Simulation summary

According to r²SCAN with a full core hole, an O atom (neighbours Ga at 1.84 Å (which has 4 O), Zn at 1.98 Å (4 O), In at 2.11 Å (5 O); 3.14 Å from the defect) at an O vacancy (charge +2; the missing O was bonded to 2 In and 1 Ga; nearest metals In at 2.2 Å, Ga at 2.3 Å, Zn at 2.8 Å and In at 3.3 Å) in amorphous InGaZnO4 with a low mass density of 4.75 g cm⁻³ (1 eV line broadening, absolute energy scale set by the measured peak of ZnO) (remark: not checked against measurements; a learned potential made the glass; includes a lasting rearrangement of the glass) has an O K-edge absorption cross section at the 1st of 3 peaks of 0.96 Mb, a peak absorption cross section at the oxygen K edge (2nd peak out of 3) of 0.99 Mb and a photoabsorption cross-section σ at the 3rd of 3 O K-edge peaks of 0.70 Mb.